Calculations on an O atom (neighbours Ga at 1.83 Å (which has 4 O), Zn at 2.03 Å (4 O), In at 2.10 Å (5 O)) in reduced-density amorphous InGaZnO₄ (ρ = 5.24 g cm⁻³) (quenched structure 1, no defects) with DFT-r2SCAN (remark: not checked against measurements; a learned potential made the glass) yield an O 1s BE shift (initial state only) vs. mean O BE of the defect-free film of -0.16 eV.